DFT results

r2SCAN predicts that an O atom (bonded to 2 Ga and 1 Zn; 3.63 Å from the defect) at interstitial H (charge -1; as a hydroxyl; nearest metals Ga at 2.5 Å, Ga at 2.7 Å, In at 2.8 Å, Ga at 3.2 Å and Zn at 3.2 Å) in a-InGaZnO4 (remark: such values missed their lab check; a learned potential made the glass; it may ionize in a larger cell; metals trap two of the electrons, and in HSE06 such forms are almost never as stable as charge +1; includes a lasting rearrangement of the glass) has a ¹⁷O quadrupole coupling C_Q (eQV_zz/h) of 3.76 MHz and a quadrupolar asymmetry parameter η_Q of 0.86.